{"formula": "HfZrO4", "sg": "P-4m2", "xc": "DFT (PBEsol)", "theoretical electronic band gap [eV]": 4.18}
{"formula": "VMoSe4", "sg": "P-6m2", "xc": "DFT-LDA", "largest on-site spin moment [Bohr magnetons]": 0.886}
{"formula": "MoSTe", "sg": "#160", "case": "-1.6% biaxial strain parallel to (0001)", "xc": "r²SCAN+D3(BJ)", "V/N [Å3/atom]": 20.8}
{"formula": "ReSeTe", "sg": "#187", "xc": "DFT-LDA", "remark": "doubtful", "ΔEf [eV/atom]": 0.05}
{"formula": "Cd2Bi2Te5", "sg": "P-3m1", "xc": "rev-vdW-DF2", "V/N [Å3/atom]": 33.8}
{"formula": "Si₂GeO₆", "sg": "#21", "case": "-2.4% biaxial strain parallel to (001)", "xc": "PBE0@PBE", "theoretical smallest direct gap [eV]": 7.330}
{"formula": "Sc2TeSe", "sg": "P3m1", "case": "-0.75% uniaxial strain along [1-100]", "xc": "r2SCAN meta-GGA", "density of states within about 0.4 eV of the Fermi energy [states/eV per atom]": 0.544}
{"formula": "InGaN2", "sg": "P3m1", "xc": "r2SCAN meta-GGA", "me* [m0]": 0.08}
{"formula": "ZrTa₅C₆", "sg": "#12", "xc": "r2SCAN meta-GGA", "ΔEf [eV/atom]": -0.79}
{"formula": "CuMg", "sg": "#221", "case": "[001], [110] shear strain component = +2.25%", "xc": "AM05", "lowest zone-center optical phonon frequency (negative if imaginary) [cm⁻¹]": 234.9}
{"formula": "CoNi₃B₂", "sg": "#42", "case": "[001] axis strained uniaxially by -1%", "xc": "PET-OMat-S (machine-learned potential)", "V/N [Å3/atom]": 8.7}
{"formula": "BaPbHf2O6", "sg": "Amm2", "xc": "SevenNet-0 (machine-learned potential)", "B0 [GPa]": 144}
{"formula": "GeSiO4", "sg": "C2/m", "xc": "rigid-ion Morse (force field)", "V/N [Å3/atom]": 8.9}
{"formula": "ordered Si₀.₅Ge₀.₅", "sg": "#8", "case": "(010) biaxial strain, ε∥ = +1.6%, ε⊥ = 0", "xc": "Tersoff (force field)", "lowest zone-center optical phonon frequency (negative if imaginary) [cm⁻¹]": 142.9}
{"formula": "In₂NAs", "sg": "#160", "case": "under uniaxial strain of +2% in the [0001] direction, other dimensions fixed", "xc": "DFT-LDA", "density of states within about 0.2 eV of the Fermi energy [states/eV per atom]": 0.161}
{"formula": "Al₂NP", "sg": "#156", "xc": "DFT (PBE)", "C44 [GPa]": 51.98, "Poisson's ratio (Voigt–Reuss–Hill average)": 0.277, "HV (empirical estimate) [GPa]": 8.780, "longitudinal wave velocity of the polycrystalline aggregate [km s⁻¹]": 8.370, "polycrystalline shear wave velocity [km s⁻¹]": 4.646, "Debye temperature from elastic constants [K]": 621.3}